Task: estimate the rev-vdW-DF2//r²SCAN+rVV10 result for the reaction [C2H3O2]* + Hf(NEtMe)4 → NEtMe* + [C2H3O2]Hf(NEtMe)3* (Hf(NEtMe)4 = tetrakis(ethylmethylamido)hafnium) at a full inhibitor layer of acetic acid (bound by AcOH + OH* → C2H3O2* + H2O; 6.7 per nm²), less one molecule per cell, on amorphous HfO2 surface bearing 6.7 OH groups per nm² (1.19 nm² cell) (remark: not checked against measurements; an unconfirmed saddle; crowded by its periodic images; one patch of a glass that a learned potential made).
Answer: activation energy from the adsorbed state 1.93 eV

Q: What does RPBE//rev-vdW-DF2 give for CH3CH2CH2C* → CH3CH2CHC* + H* on C49 TiSi2(021) (Si-terminated, a < c < b setting)?
A: The ETS − EIS, with the adsorbed reactant as initial state is 1.26 eV.